[PET-OMat-S (machine-learned potential)] Mg2Cu3Si-type Mn₂Co₃Ge: elastic stiffness constant C44 = 37.34 GPa, Poisson's ratio (Hill) = 0.353, isotropic aggregate VP = 4.939 km s⁻¹, speed of sound (shear waves, polycrystal) = 2.356 km s⁻¹, θD from elastic constants = 339.6 K
[PET-OMAD-S (machine-learned potential)] VTa₈ (I4/mmm, no. 139), fixed VMo₈ cell: elastic stiffness constant C44 = 51.77 GPa, Poisson's ratio (Hill) = 0.420, isotropic aggregate VP = 4.423 km s⁻¹, speed of sound (shear waves, polycrystal) = 1.640 km s⁻¹, θD from elastic constants = 224.4 K